Relaxed structures from a DFT study of randomly placed Ti atoms on Al sites in Al (Fm-3m); 2.9 per 100 lattice sites

They can include metastable forms, forms that only their symmetry keeps from distorting, and reference structures, such as a clean host or a free molecule. Many lattices were held, and may come from another functional. Learned potentials proposed many of the starting structures, and made any amorphous part.

A periodic cell (202 Al and 6 Ti atoms), relaxed in PBEsol with the lattice free:
208
Lattice="4.0351 -10.0174 10.0301 4.0157 -8.0296 -12.0441 14.0647 6.0032 0.016" pbc="T T T"
Al 6.037 -8.051 -10.053
Al 8.01 -6.027 -10.063
Al 18.017 -4.025 -10.055
Al 11.999 -6.048 -10.004
Al 14.056 -4.069 -10.033
Al 10.021 -4.032 -10.038
Al 16.024 -2.005 -10.045
Al 6.035 -10.037 -8.058
Al 10.031 -10.03 -8.073
Al 8.025 -8.065 -8.056
Al 3.996 -8.031 -8.053
Al 18.069 -6.011 -8.063
Al 16.058 -4.051 -8.051
Al 12.049 -8.034 -8.047
Al 6.037 -6.04 -8.032
Al 9.997 -6.045 -8.019
Al 14.09 -6.026 -8.045
Al 8.022 -4.018 -8.018
Al 12.058 -4.04 -8.012
Al 14.077 -2.024 -8.021
Al 16.073 -0.013 -8.035
Al 6.048 -12.023 -6.045
Al 10.051 -12.018 -6.034
Al 8.035 -10.032 -6.002
Al 12.067 -10.02 -6.046
Al 6.022 -8.028 -6.019
Al 10.04 -8.046 -6.027
Al 14.074 -8.018 -6.029
Al 18.09 -8.015 -6.033
Al 4.004 -6.026 -5.996
Al 8.033 -6.016 -6.004
Al 12.057 -6.036 -6.032
Al 16.083 -6.037 -5.998
Al 2.041 -4.036 -5.973
Al 6.016 -4.019 -5.99
Al 10.046 -4.022 -6.014
Al 14.09 -4.026 -6.012
Al 18.058 -4.032 -6.02
Al 8.025 -2.012 -5.996
Al 12.065 -2.01 -6.001
Al 16.077 -2.004 -5.989
Al 14.095 -0.016 -5.978
Al 10.052 -14.029 -4.014
Al 8.038 -12.033 -4.014
Al 12.069 -12.015 -4.023
Al 16.075 -12.021 -4.008
Al 6.029 -10.024 -4.014
Al 10.06 -10.03 -4.007
Al 14.068 -10.018 -4.024
Al 18.083 -10.026 -4.025
Al 3.992 -8.014 -4.025
Al 8.051 -8.018 -3.995
Al 12.063 -8.027 -4.025
Al 16.079 -8.037 -4.003
Al 20.108 -8.034 -4.023
Al 6.04 -6.012 -3.991
Al 10.064 -6.02 -4.015
Al 14.066 -6.035 -3.992
Al 18.096 -6.046 -4.003
Al 3.994 -4.003 -3.96
Al 8.045 -4.007 -3.99
Al 12.077 -4.012 -4.012
Al 16.082 -4.041 -3.997
Al 6.013 -2.005 -3.96
Al 10.037 -2.008 -3.998
Al 14.099 -1.985 -4.008
Al 8.022 0.007 -3.958
Al 12.032 -0.007 -4.018
Ti 16.095 -0.025 -3.985
Al 14.125 1.976 -4.001
Al 10.042 -16.061 -2.002
Al 16.067 -14.089 -2.017
Al 8.044 -14.044 -2.017
Al 12.065 -14.012 -2.017
Al 6.046 -12.025 -2.017
Al 10.057 -12.02 -2.007
Al 14.087 -12.026 -2.022
Al 18.061 -12.047 -2.006
Al 8.038 -10.035 -2.002
Al 12.066 -10.019 -2.013
Al 16.076 -10.03 -1.999
Al 20.089 -10.026 -2.019
Al 6.025 -8.023 -2.01
Al 10.058 -8.02 -2.007
Al 14.075 -8.03 -2.005
Al 18.088 -8.028 -2.006
Al 4 -6.05 -2.028
Al 8.047 -6.007 -1.989
Al 12.07 -6.017 -2
Al 16.081 -6.039 -1.989
Al 2.066 -4.005 -2.02
Al 6.009 -3.992 -1.988
Al 10.081 -4.023 -2.001
Al 14.082 -4.01 -2.005
Al 18.077 -4.027 -2.006
Al 8.07 -2.021 -1.976
Al 12.087 -1.984 -2.017
Al 16.075 -2.003 -2.005
Al 10.05 0.026 -2.007
Al 14.119 0.015 -2.01
Al 12.081 1.979 -2.048
Al 14.05 3.995 -1.989
Ti 4.044 -1.979 -1.928
Al 6.017 0.022 -1.941
Al 8.046 -16.049 -0.033
Al 10.064 -14.031 -0.009
Al 16.08 -12.055 0.007
Al 8.047 -12.03 -0.008
Al 12.071 -12.02 -0.001
Al 6.037 -10.025 -0.004
Al 10.056 -10.026 -0.001
Al 14.083 -10.035 0.005
Al 18.075 -10.024 -0.007
Al 4.015 -8.042 -0.004
Al 8.035 -8.024 0.006
Al 12.066 -8.018 -0.003
Al 16.088 -8.03 0.02
Al 20.112 -8.025 -0.004
Al 6.021 -6.017 -0.001
Al 10.05 -6.025 0.009
Al 14.073 -6.021 0.014
Al 18.09 -6.03 0.026
Al 4.038 -4.019 -0.004
Al 8.043 -4.001 0.01
Al 12.092 -4.017 -0.011
Al 16.083 -4.022 0.017
Al 2.025 -1.999 0.008
Al 6.005 -1.967 0.012
Al 10.11 -1.999 -0.006
Al 14.089 -1.995 0.02
Ti 3.969 0.027 0.019
Al 8.056 0.011 -0.005
Al 12.091 0.026 0.005
Al 6.014 1.963 -0.018
Al 10.053 1.997 -0.005
Al 14.079 2.014 0.015
Al 12.02 3.965 -0.005
Al 16.107 -0.012 0.058
Al 8.052 -14.06 1.998
Al 6.052 -12.042 2.006
Al 10.054 -12.046 2.013
Al 14.077 -12.041 2.019
Al 8.052 -10.036 2.004
Al 12.061 -10.034 2.001
Al 16.093 -10.043 2.022
Al 6.053 -8.04 2.014
Al 10.044 -8.023 2.002
Al 14.08 -8.036 1.998
Al 18.106 -8.046 2.025
Al 4.052 -6.057 2.029
Al 8.032 -6.012 2.007
Al 12.067 -6.032 1.999
Al 16.104 -6.034 2.036
Al 2.067 -4.002 2.008
Al 6.027 -3.977 1.987
Al 10.064 -4.027 2.015
Al 14.083 -4.035 2.019
Al 18.094 -4.038 2.034
Ti 4.004 -2.015 1.952
Al 8.075 -1.977 1.989
Al 12.082 -2.034 1.999
Al 16.087 -2.031 2.042
Al 5.971 -0.02 1.97
Al 10.09 0.035 2.007
Al 14.066 0.026 2.02
Ti 12.06 1.998 1.973
Al 8.054 -12.037 4.018
Al 6.065 -10.029 4.021
Al 10.055 -10.029 4.03
Al 14.051 -10.027 4.025
Al 4.037 -8.044 4.038
Al 8.058 -8.021 4.027
Al 12.045 -8.036 4.001
Al 16.099 -8.047 4.025
Al 6.045 -6.01 4.009
Al 10.062 -6.039 4.024
Al 14.062 -6.04 4.016
Al 4.04 -3.984 3.984
Al 8.05 -4.002 4.006
Al 12.071 -4.038 4.025
Al 16.086 -4.034 4.04
Al 10.077 -2.001 4.001
Al 14.078 -2.004 4.007
Al 12.07 0.024 3.984
Al 16.095 0.005 4.013
Al 18.115 -6.037 4.054
Al 6.05 -8.019 6.039
Al 14.038 -8.024 6.029
Al 4.027 -6.013 6.024
Al 8.055 -6.008 6.033
Al 12.055 -6.043 6.046
Al 16.077 -6.046 6.023
Al 10.063 -4.015 6.039
Al 14.059 -4.018 6.034
Al 12.067 -1.991 6.018
Al 16.078 -2.001 6.014
Al 6.085 -11.99 6.075
Al 8.064 -10.024 6.066
Al 10.067 -8.031 6.074
Al 18.103 -4.017 6.058
Al 4.02 -8.027 8.024
Ti 12.088 -8.02 8.045
Al 10.08 -6.035 8.039
Al 14.056 -6.045 8.021
Al 16.058 -4.022 8.025
Al 6.053 -10.036 8.072
Al 8.017 -8.011 8.07
Al 18.051 -4.035 10.041

A periodic cell (202 Al and 6 Ti atoms), relaxed in PBEsol with the lattice free:
208
Lattice="4.0512 -8.0383 -12.0387 -12.0235 4.0637 -8.0122 7.991 12.0455 -4.0421" pbc="T T T"
Al -1.976 4.046 -22.089
Al 0.01 6.072 -22.095
Al -5.969 -1.957 -20.058
Al -3.989 0.061 -20.088
Al -1.961 2.053 -20.089
Al 0.051 4.041 -20.09
Al -3.97 4.069 -20.062
Al 5.993 6.032 -20.059
Al -1.966 6.057 -20.079
Al 2.027 6.068 -20.103
Al 0.027 8.079 -20.083
Al -5.969 -3.964 -18.063
Al -3.954 -1.97 -18.098
Al -1.958 0.043 -18.086
Al -5.976 0.054 -18.069
Al 0.042 2.039 -18.066
Al 4.022 2.015 -18.065
Al -3.968 2.056 -18.079
Al 2.02 4.04 -18.054
Al 6.007 4.024 -18.06
Al -1.96 4.07 -18.059
Al 4.004 6.044 -18.057
Al -3.98 6.061 -18.052
Al 0.029 6.072 -18.063
Al -1.972 8.065 -18.08
Al 2.037 8.065 -18.095
Al 0.044 10.068 -18.059
Al -1.996 12.073 -18.071
Al -7.969 -1.955 -18.035
Al 2.026 0.029 -18.038
Al -3.96 -4.004 -16.063
Al 0.008 -4.024 -16.061
Al -5.947 -1.968 -16.059
Al -1.982 -1.984 -16.056
Al 2.023 -2.023 -16.072
Al -3.971 0.03 -16.087
Al -1.985 2.037 -16.056
Al 6.026 2.01 -16.072
Al 8.021 4.018 -16.072
Al -4 8.085 -16.054
Al -1.99 10.072 -16.077
Al -7.971 0.036 -16.03
Al 0.019 0.01 -16.041
Al 4.027 0.011 -16.045
Al -5.969 2.038 -16.043
Al 2.021 2.009 -16.039
Al 0.011 4.041 -16.033
Al 4.005 4.024 -16.047
Al -3.97 4.065 -16.042
Al 1.999 6.047 -16.035
Al 6.016 6.029 -16.049
Al -5.966 6.078 -16.031
Al -1.973 6.081 -16.044
Al 3.982 8.023 -16.037
Al 0.045 8.083 -16.04
Al 2.048 10.069 -16.015
Al 2.039 -4.034 -14.062
Al 4.033 -2.016 -14.058
Al 8.005 -2.012 -14.075
Al 6.04 0.002 -14.051
Al 8.034 2.003 -14.067
Al 6.022 4.016 -14.053
Al 10.031 4.01 -14.073
Al 8.041 6.031 -14.06
Al 6.034 8.05 -14.075
Al 0.028 -6.016 -14.031
Al -1.991 -3.997 -14.004
Al -3.983 -1.979 -14.018
Al 0.027 -2.007 -14.043
Al -5.961 0.019 -14.02
Al -1.994 0.002 -14.039
Al 2.044 -0.016 -14.049
Al -7.991 2.039 -14.029
Al -3.973 2.018 -14.04
Al 0.009 1.998 -14.041
Al 4.032 1.995 -14.047
Al -1.998 4.041 -14.035
Al 2 4.006 -14.04
Al -5.951 4.067 -14.033
Al 3.99 6.031 -14.049
Al -3.97 6.1 -14.027
Al 0.007 6.082 -14.03
Ti 2.021 8.008 -14.041
Al -5.99 8.085 -14.027
Al -2.011 8.115 -14.043
Al 0.026 10.049 -14.027
Al -4.006 10.095 -14.025
Al -2.023 12.083 -14.035
Al 6.039 -2.005 -12.057
Ti -3.971 0.019 -12.069
Al 0.042 -0.011 -12.054
Al -5.961 2.019 -12.061
Al -2.016 1.987 -12.055
Al 8.037 4.002 -12.057
Al 6.021 6.031 -12.059
Al 10.043 6.02 -12.064
Al 4.015 8.025 -12.078
Al 8.031 8.034 -12.075
Al -0.025 8.084 -12.06
Al 2.043 9.989 -12.063
Ti -2.008 10.126 -12.057
Al 0.001 12.072 -12.081
Al -2.06 14.14 -12.072
Al 4.025 -8.017 -12.036
Al 2.034 -6.016 -12.019
Al 0.04 -3.997 -12.034
Al 4.042 -4.013 -12.029
Al -2.006 -1.985 -12.016
Al 2.049 -2.013 -12.034
Al -8.009 0.033 -12.006
Al 4.045 -0.006 -12.038
Al -10.022 2.048 -12.039
Al 2.034 1.993 -12.048
Al 6.039 2.009 -12.043
Al 0.007 4.025 -12.049
Al 4 4.02 -12.049
Al -7.991 4.055 -12.04
Al -3.999 4.059 -12.024
Al -5.985 6.096 -12.021
Al -1.995 6.062 -12.011
Al 2 6.054 -12.046
Al -3.97 8.11 -12.011
Al -6.054 10.079 -12.039
Al -4.025 12.083 -12.042
Al 0.019 1.987 -10.085
Al 8.026 6.015 -10.067
Al 6.007 8.025 -10.055
Al -6.046 8.107 -10.06
Al -0.027 10.048 -10.092
Al -3.97 10.069 -10.069
Al 3.998 10.053 -10.058
Al -2.02 12.113 -10.088
Al 1.953 12.074 -10.067
Al -0.027 14.101 -10.077
Al 2.043 -4.01 -10.023
Al -4.008 -1.98 -10.048
Al 0.029 -1.98 -10.037
Al 4.032 -2.005 -10.022
Al -2.022 0.018 -10.045
Al 2.03 0.011 -10.016
Al 6.04 -0.005 -10.036
Al -5.956 0.071 -10.044
Al -4.03 1.987 -10.037
Al 4.027 2.011 -10.026
Al -7.997 2.054 -10.028
Al -5.995 4.022 -10.02
Al -1.993 3.978 -10.043
Al 1.994 4.009 -10.037
Al 6.014 4.019 -10.043
Al -10.022 4.079 -10.042
Al 3.999 6.026 -10.031
Al -8.019 6.068 -10.034
Al -3.989 6.088 -10.021
Al -0.013 6.061 -10.044
Al 2.024 8.04 -10.018
Ti -1.98 8.065 -10.035
Al -6.013 6.113 -8.054
Al -1.994 6.052 -8.055
Al 8.014 8.007 -8.052
Al -3.99 8.085 -8.064
Al 6.002 10.047 -8.068
Al -0.034 12.078 -8.056
Al 3.963 12.082 -8.061
Al -1.991 -1.989 -8.037
Al 2.022 -2.006 -8.005
Al -4.029 0.037 -7.996
Al 0.024 0.02 -8.012
Al 4.041 0 -8
Ti -6.043 2.032 -8.012
Al -1.969 1.98 -8.045
Al 1.994 2.009 -8.005
Al -4.019 4.006 -8.039
Al -0.013 3.999 -8.036
Al 4.012 4 -8.024
Al -7.991 4.054 -8.043
Al 1.977 6.034 -8.019
Al 6.012 6.021 -8.037
Al 4.014 8.045 -8.028
Al -0.021 8.073 -8.048
Al -2.008 10.059 -8.046
Al 1.982 10.069 -8.045
Al -2.008 4.006 -6.058
Al 7.983 10.042 -6.051
Al 3.985 10.067 -6.051
Al 5.986 12.064 -6.058
Al 0.014 -2.042 -6.015
Al -2 0.02 -6.029
Al 1.991 0.018 -6.023
Al -4.087 2.03 -6.015
Ti -0.022 2.012 -6.029
Al 4.049 2.002 -6.02
Al -6.028 4.034 -6.049
Al 1.957 3.999 -6.042
Al -4.015 6.041 -6.042
Al 3.977 6.022 -6.032
Al -0.034 6.075 -6.034
Al 5.993 8.028 -6.029
Al 1.985 8.066 -6.029
Al -0.024 3.996 -4.054
Al 3.964 4 -4.052
Al -0.007 0.022 -4.048
Al -2.003 2.017 -4.041
Al 1.984 1.997 -4.047
Al 1.958 6.024 -4.034
Al 3.967 8.039 -4.033
Al 5.975 10.039 -4.046
Al -0.016 2.019 -1.993
Al 1.97 4.006 -2.037

A periodic cell (202 Al and 6 Ti atoms), relaxed in PBEsol with the lattice free:
208
Lattice="-0.0016 8.0268 12.0525 -0.0197 -12.0373 8.033 16.0283 0.0172 -0.0136" pbc="T T T"
Al 0.019 -0.003 0.001
Al 3.991 0.004 0.022
Al 8.013 0.006 0.004
Ti 4.023 -1.989 1.975
Al 8.036 -1.999 1.991
Al 12.055 -1.975 2.011
Al 16.005 -1.97 1.99
Al 2.013 -0.05 2.035
Al 5.977 -0.003 2.005
Al 10.038 0.009 2.008
Al 14.029 0.007 2.013
Al 8.002 -3.998 4
Al 12.06 -3.981 3.994
Al 16.002 -3.998 3.966
Al 3.957 -3.95 3.976
Ti 1.909 -2.012 4.024
Al 5.989 -2 3.978
Al 10.014 -1.999 4.016
Ti 14.073 -1.992 3.999
Al 3.966 -0.059 3.989
Al 7.999 0.002 4.002
Al 12.06 -0.005 4.008
Al 16.007 0.013 3.997
Al 2.005 2.012 4.019
Al 5.994 2.01 4.007
Al 10.014 2.007 4.009
Al 14.026 2.071 4.011
Al 1.989 -8.069 5.993
Al 5.995 -8.027 6.016
Al 10.004 -8.004 6.021
Al 3.978 -6.009 5.974
Al 7.992 -5.997 6.01
Al 12.036 -6.011 6
Al 16.011 -6.027 5.964
Al 1.974 -3.993 5.987
Al 5.972 -3.985 6.006
Al 10.027 -4.001 5.998
Al 14.031 -3.988 5.986
Al 3.941 -2.014 6.018
Al 8 -1.999 6.02
Al 12.056 -1.996 5.991
Al 16.017 -1.996 6.006
Al 1.983 -0.035 6.013
Al 5.977 -0.019 6.005
Al 10.022 0.001 6.005
Al 14.028 -0.005 5.985
Al 0.005 2.012 6.007
Al 3.984 2.001 5.999
Al 8.002 1.996 6.013
Al 12.028 2.007 6.006
Al 10.011 4.011 6.024
Al 14.026 -8.045 6.055
Al 5.975 -10.014 8.047
Al 10.009 -10.024 8.035
Al 3.971 -7.996 8.028
Al 7.999 -8.01 8.024
Al 12.006 -8.009 8.038
Al 1.982 -6.005 7.972
Al 5.98 -6.007 8.007
Al 10.013 -5.996 8.006
Al 14.025 -5.995 8.024
Al -0.004 -4.014 8.039
Al 3.965 -4.009 8.032
Al 8.001 -4.005 8.018
Al 12.032 -3.989 8.014
Al 5.991 -2.007 8.039
Al 10.014 -1.994 8.016
Al 3.985 -0.015 8.033
Al 8.005 0.005 8.02
Al 12.022 0 7.998
Al 16.019 0.001 8.012
Al 1.994 1.995 8.023
Al 5.994 2.005 8.013
Al 10.018 2.001 8.022
Al 14.027 2.012 7.988
Al 0.008 3.997 8.034
Al 4.003 3.993 8.012
Al 8.011 4.008 8.038
Al 12.02 4.011 8.029
Al 1.992 -10.034 8.101
Al 14.025 -10.017 8.055
Al 0.011 -8.023 8.05
Al 1.986 -2.017 8.086
Al 14.019 -2.006 8.051
Al 7.988 -10.024 10.036
Al 12.022 -10.013 10.045
Al 5.99 -7.984 10.041
Al 9.996 -8.019 10.027
Al 14.01 -7.976 10.042
Al 8.012 -6.007 10.02
Al 11.993 -5.993 10.021
Al 5.993 -4.017 10.037
Al 10.014 -3.985 10.032
Al 8.004 -1.993 10.024
Al 12.014 -1.98 10.049
Al 6.002 0.01 10.031
Al 10.006 0.013 10.029
Al 14.012 0.031 10.01
Al 4.005 2.012 10.046
Al 8.004 2.022 10.037
Al 12.017 2.008 10.028
Al 16.015 2.02 10.045
Al 6.004 4.024 10.04
Al 10.019 4.014 10.042
Al 14.021 4.012 10.017
Al 0.016 6.02 10.026
Al 4.015 6.015 10.006
Al 8.015 6.025 10.047
Al 12.015 6.034 10.014
Al -0.015 -10.016 10.083
Al 3.978 -9.983 10.076
Al 1.989 -7.956 10.07
Al 0.007 -6.002 10.068
Al 3.963 -5.994 10.053
Al 1.983 -4.027 10.07
Al 14.009 -3.996 10.066
Al 3.999 -2.002 10.057
Al 16.001 -1.979 10.065
Al 1.994 0.035 10.05
Al 2.008 3.989 10.066
Al 3.978 -7.965 12.05
Al 8.003 -8.027 12.042
Al 11.983 -7.999 12.047
Al 6.03 -6 12.046
Al 9.999 -6.003 12.036
Al 13.971 -5.994 12.05
Al 8.015 -3.994 12.036
Al 1.986 -1.952 12.031
Al 5.995 -2.004 12.05
Al 10.003 -1.974 12.044
Al 7.986 0.016 12.032
Al 12.036 4.035 12.048
Al 2.037 6.029 12.044
Al 10.033 6.031 12.04
Al 14.021 6.059 11.966
Al -0.002 -7.971 12.065
Ti 1.983 -5.985 12.069
Al -0.001 -4.006 12.08
Al 3.965 -4.013 12.054
Al 12.003 -3.982 12.055
Al 14.015 -1.97 12.085
Al 3.999 0.001 12.06
Al 12.02 0.028 12.057
Al 15.993 0.03 12.079
Al 1.989 2.012 12.1
Al 5.988 2.012 12.065
Al 10.014 2.021 12.052
Al 14.018 2.014 12.066
Al 3.995 4.037 12.076
Al 8.008 4.034 12.054
Al 16.021 4.052 12.054
Al 5.985 6.031 12.059
Al 1.987 -8.002 14.04
Al 5.988 -8.016 14.04
Al 14.007 -7.988 14.044
Al 3.973 -6.01 14.039
Al 12.014 -1.967 14.05
Ti 13.98 0.025 14.04
Al 14.02 4.093 14.036
Al 0.007 -6.023 14.053
Al 8.008 -6.009 14.055
Al 11.989 -6.014 14.056
Al 1.987 -4.003 14.062
Al 5.993 -4.014 14.053
Al 10.004 -3.997 14.055
Al 14.015 -4.027 14.056
Al -0.013 -1.983 14.09
Al 3.982 -2.023 14.075
Al 8.001 -2.002 14.054
Al 2.015 -0.048 14.091
Al 5.998 -0.016 14.068
Al 9.97 0.021 14.051
Al 3.981 1.974 14.071
Al 7.989 2.028 14.051
Al 12.033 2.018 14.058
Al 15.999 1.99 14.065
Al 5.972 4.04 14.054
Al 10.038 4.028 14.063
Al 2.011 4.079 14.063
Al 6 -6.013 16.045
Al 12.004 -3.994 16.05
Al 13.984 -1.972 16.022
Al -0.015 -0.07 16.031
Al 12.012 0.009 16.036
Al 14.018 1.941 16.046
Al 1.987 1.994 16.03
Al 1.985 -6.06 16.087
Al 9.994 -6.014 16.07
Al 14.015 -6.014 16.06
Al 0.01 -3.998 16.065
Al 3.984 -4.012 16.054
Al 8.011 -4.011 16.069
Ti 2.02 -2.048 16.085
Al 6.03 -2.017 16.069
Al 10.005 -1.979 16.061
Al 3.993 -0.048 16.073
Al 8.002 0.022 16.075
Al 5.983 2.021 16.054
Al 10.011 2.017 16.056
Al 14.016 -3.97 18.03
Al 2.001 -3.996 18.071
Al 5.99 -4.008 18.071
Al 10.008 -3.99 18.066
Al 0.014 -2.01 18.061
Al 3.976 -2.017 18.076
Al 8.01 -2 18.093
Al 12.005 -1.979 18.072
Al 12.018 -3.997 20.071
